Calculations on IrOsSbTeSeS [Pc] (no spin) with r2SCAN+rVV10 yield a mass density of 10.72 g/cm³ and a crystal binding energy relative to isolated atoms of 4.90 eV atom⁻¹.